Simulation summary

Task: estimate the hybrid DFT (HSE06) result for a (110) slab of Ta₂Nb₂CrN₅ (tantalum niobium chromium nitride) (I4mm, #107) (4.3 Å thick) (remark: not the ground state; doubtful: this k-mesh is coarse for a metal).
Answer: work function 2.71 eV